r2SCAN meta-GGA predicts that amorphous indium gallium magnesium oxide (In:Ga:Mg = 1:1:1 in atomic ratio) with interstitial hydrogen (charge -1, with H bonded to Ga at 1.63 Å, Mg at 2.09 Å, Mg at 2.12 Å, Mg at 2.20 Å, and 2.37 Å from the nearest O) (remark: a learned potential made the glass; this method's wavenumbers just missed their lab check) has a highest harmonic wavenumber of H of 1636 cm-1 and a Bader charge of H of -0.59 e. r2SCAN meta-GGA gives amorphous indium tin zinc oxide (In:Sn:Zn = 1:1:1 in atomic ratio) with interstitial hydrogen (H bound to Zn/Sn at 1.64/1.80 Å, q = -1, no O closer to H than the one at 2.41 Å) (remark: a learned potential made the glass; this method's wavenumbers just missed their lab check) a highest harmonic wavenumber of H of 1795 cm-1 and a Bader charge of H of -0.43 e. r2SCAN meta-GGA predicts that amorphous gallium tin zinc oxide (Ga:Sn:Zn = 1:2:4 in atomic ratio) with interstitial hydrogen (charge state -1, H bonded to two Zn atoms (1.71 and 1.90 Å), closest O 2.42 Å away from H) (remark: a learned potential made the glass; this method's wavenumbers just missed their lab check) has a highest harmonic wavenumber of H of 1251 cm-1 and a Bader charge of H of -0.48 e.